cubic MgTaCo2 intermetallic (Fm-3m) | SCAN | calculated E_g 0.0 eV
tetragonal Ca2Pd4As3Sb (P-4m2), using the Ba2Pd4As3Sb cell parameters | HSE | calculated E_g 0.0 eV
triclinic C12H8N2Te4 (P-1), (001) plane strained biaxially by -1% | HSE06+D3(BJ) | calculated E_g 0.0 eV
orthorhombic yttrium nickel boride YNi2B2 (Fddd), -2% uniaxial deformation along [001] | r²SCAN | calculated E_g 0.0 eV
monoclinic magnesium zinc mercury telluride MgZn3Hg2Te6 (C2), (001) plane strained biaxially by -1.6% | revM11 | calculated E_g 5.6 eV
MgBi (P63/mmc), on the lattice of LiBi | vdW-DF-C09 | calculated E_g 0.0 eV
rhombohedral LuGaB2O6 (R-3), (0001) plane strained biaxially by +1.5% | HSE | calculated E_g 6.7 eV
CuTi4Al5 (P4/mmm), +0.75% shear strain between [001] and [110] | HSE | calculated E_g 0.0 eV